formula & symmetry & case & theory & remark & result \\
\hline
monazite-type calcium selenate & P2_1/c & N_O (site 4 of 4), on 1 of 16 sublattice sites & hybrid DFT (HSE06) & - & substitution energy 4.83 eV \\
NbTa5W6 & Immm & - & DFT (r2SCAN) & - & density of states within about 0.4 eV of the Fermi level 0.733 states/eV per atom \\
TaTi2 & P6/mmm & - & DFT-PBEsol & - & elastic Debye temperature 279.2 K \\
Hf2CrN3 & Immm & (010) surface, 8.9 Å film & HSE12s & - & density of states within about 0.2 eV of the Fermi level 0.145 states/eV per atom; spin polarisation near the Fermi level 11.90 %; largest spin moment on one atom 3.358 μB \\
MgMoN2 & P6_3/mmc & Zn_Mo, on 1 of 8 sublattice sites & DFT (r2SCAN) & - & lattice constant a 2.931 Å; lattice constant c 10.47 Å; mean distance from the doped site to its 6 nearest neighbours 2.179 Å; change in volume per atom 0.965 % \\
Mo2STeSe2 & Pm & - & r2SCAN+rVV10 & - & density 6.535 g/cm³; mean distance to the nearest neighbour 2.514 Å; lattice constant a 6.100 Å; lattice constant b 3.296 Å; lattice constant c 6.439 Å; β of the conventional cell 90.12 ° \\
BC3K2N3 & Fdd2 & - & SevenNet-0 (machine-learned potential) & - & volume 18.6 Å³ per atom \\
BaBiBrCa & R-3m & - & DFT (r2SCAN) & doubtful & hole mass (harmonic mean over directions) 1.542 m_e \\
AgRh2Sr6 & P-31m & (10-11) facet, 9.5 Å thick layer & hybrid DFT (HSE06) & - & density of states within about 0.2 eV of the Fermi level 0.505 states/eV per atom \\
GaPdY2 & P4/mmm & - & DFT (r2SCAN) & - & density of states within about 0.2 eV of the Fermi level 0.541 states/eV per atom; mean Fermi velocity 4.472 10⁵ m/s \\
MgO6Sr2Te & C2/m & S_O (5-fold site), on 1 of 24 sublattice sites & SevenNet-0 (machine-learned potential) & - & substitution energy 3.59 eV \\
Zr4C3O & Cmmm & - & BEEF-vdW & - & calculated band gap 0.00 eV \\
Ca2N2Ni & I4/mmm & - & WC & - & largest spin moment on one atom 0.967 μB \\
N3NbTiW & P-6 & - & HSE12s & - & density of states within about 0.4 eV of the Fermi level 0.046 states/eV per atom \\
Pd20Te7 & R-3 & N substituting for Te (12-fold site), 1 in 7 & hybrid DFT (HSE06) & - & substitution energy 5.80 eV \\
Al3Fe4 & I4/mmm & - & MACE-MPA-0 (machine-learned potential) & - & bulk modulus 126 GPa \\